[DFT-r2SCAN] Ga2Al2Sb3As (No. 115), (100) facet: surface energy = 0.6 J/m2
[DFT-r2SCAN] LiNi3Zn2 (No. 164): net moment = 0.0 μB/atom
[DFT-r2SCAN] GdRuZnB6 (No. 55) (remark: the magnetic order is undecided): net moment = 0.0 μB/atom
[DFT-r2SCAN] KTlRe2O8 (Pmn21): volume = 17 Å³/atom
[r2SCAN+rVV10] ScTa2S6 (P-31m): net moment = 0.0 μB/atom
[r2SCAN+rVV10] Y2ZnS4 (No. 227): bulk modulus = 74 GPa
[DFT-r2SCAN] monoclinic hafnium dioxide: electronic permittivity by r2SCAN = 4.54; vs lab value: HfO2 (phase not stated): electronic permittivity = 4 (from refractive index squared)
[the Bethe-Salpeter equation for an X-ray absorption spectrum (on r2SCAN's bands)] tetrafluorophosphorane (No. 42): cross-section at the first peak of the P K edge by the Bethe-Salpeter equation = 0.58 Mb
[DFT-HSE06] PbPt2S3 (No. 92): calculated band gap = 2.0 eV
[r2SCANh] Rb4Hf4Ge3O16 (Pc): energy of formation = -2.8 eV/atom
[DFT-r2SCAN] BiInO3 (R3c): hydrostatic piezoelectric coefficient = 28.0 pC/N, least principal strain coefficient in a field along the polar axis = 8.1 pC/N, largest piezoelectric shear coefficient = 194.8 pC/N, largest coupling of a shear thickness vibration = 58.1 %
[r2SCAN+rVV10] Cd2AsBr (No. 10): volume = 29 Å³/atom
[r2SCAN, of the electrons alone, at long wavelengths] Sr3CaO4 (Pm-3m): birefringence = 0.000, refractive index = 1.878
[DFT-HSE06] Li3CoTa2O8 (No. 12): calculated least direct gap = 3.72 eV, calculated band gap with spin-orbit coupling = 3.70 eV
[r2SCAN+rVV10] Al4SnGeSb4 (No. 160): net moment = 0.0 μB/atom
[G0W0@r2SCAN] AlB2 (P6/mmm): lifetime of electrons at 2 eV by G0W0 = 18.2 fs, inelastic mean free path of electrons at 2 eV by G0W0 = 24.7 nm, inelastic mean free path of electrons at 5 eV by G0W0 = 4.6 nm, lifetime of holes at 2 eV by G0W0 = 25.7 fs, inelastic mean free path of holes at 2 eV by G0W0 = 30.1 nm